Simulation summary

Si, point defect Tc$_{\mathrm{Si}}$, total magnetic moment 1 μB for q = 0 and 0 μB for q = -1; DD-r²SCAN + one-dimensional multiphonon theory with HSE06 coupling (remark: from an extrapolated curve; other routes probably dominate; such values missed their lab check badly, and real capture can be far faster); direct multiphonon capture cross-section at 300 K (hole capture at charge -1) 8e-24 cm²
GaN, Cd$_{\mathrm{Ga}}$-Cd$_{\mathrm{Ga}}$, total magnetic moment 1 μB for q = -1 and 0 μB for q = -2; DD-r²SCAN + one-dimensional multiphonon theory with HSE06 coupling (remark: the pair isn't bound at some charges; from an extrapolated curve; other routes probably dominate; such values missed their lab check badly, and real capture can be far faster); direct multiphonon capture cross-section at 300 K (hole capture at charge -2) 1.7e-20 cm²
AlN, point defect Hf$_{\mathrm{Al}}$, total magnetic moment 1 μB for q = 0 and 2 μB for q = -1; r²SCAN + one-dimensional multiphonon theory with HSE06 coupling (remark: the spin is unsure; such values missed their lab check badly, and real capture can be far faster); direct multiphonon capture cross-section at 300 K (electron capture at charge 0) 2.6e-18 cm²
anatase (TiO$_2$), point defect N$_{\mathrm{O}}$, total magnetic moment 1 μB for q = +6 and 0 μB for q = +5, metastable configuration at q = +5; HSE06 + one-dimensional multiphonon theory (remark: it has rearranged away from the named sites; one charge is never the lowest (negative U); an unsure charge correction; from an extrapolated curve; other routes probably dominate; such values missed their lab check badly, and real capture can be far faster); direct multiphonon capture cross-section at 300 K (electron capture at charge +6) 4.6e-15 cm²; direct multiphonon capture cross-section at 150 K (electron capture at charge +6) 1e-14 cm²; direct multiphonon capture cross-section at 450 K (electron capture at charge +6) 2.7e-15 cm²; direct multiphonon capture coefficient at 300 K (electron capture at charge +6) 5.7e-08 cm³/s; activation energy of the capture cross-section near 300 K (electron capture at charge +6) -0.03 eV